DFT results

Crystal  Symmetry  Functional  Result
CaLaFeSnO6  Pc  r2SCAN+U and HSE06  largest thickness-shear coupling k² 0.3 %; maximum effective transverse piezoelectric coefficient e$_{31}$,f 0.36 C/m2; (e$_{31}$,f²/ε)_max 0.64 GPa
BiSeI  Pnma  r2SCAN+rVV10  highest phonon frequency ω$_{max}$ 194 cm-1; highest LO phonon frequency at Γ 194 cm-1; phonon band center 96 cm-1; Debye temperature from the mean phonon frequency 184 K; width of the widest forbidden frequency range between phonon bands 17 cm-1; vibrational energy at 0 K 17.8 meV/atom